{"formula": "interstitial hydrogen in low-density amorphous InGaZnO4 (5.53 g/cm³)", "case": "sample-averaged, E_F = CBM, ½H2 reference", "xc": "HSE06 (relaxed in HSE06)", "remark": "a learned potential made the glass; not checked against measurements", "site-minimum formation energy, charge +1 [eV]": -0.97, "formation energy at the most stable site in charge state -1 (hydride only at charge -1) [eV]": 0.42}